When a Pt dopant on a Pd site (site 2 of 5) in Pd12AuBi3 (space group P4/mmm) (1 in 24) is calculated with AM05, the density of states within about 0.4 eV of the Fermi level is 0.533 states/eV per atom.
When Hf7ZrN8 (space group P-1) is calculated with GGA-PBEsol, the density of states within about 0.4 eV of the Fermi level is 0.311 states/eV per atom.